Calculations on BaSr5Sn2Te8 (Amm2) with LDA (remark: doubtful: it includes the strain energy of another functional's geometry) yield an energy of mixing from Ba3SnTe4 and Sr3SnTe4 in the Pmm2 structure of 7.138 meV/atom.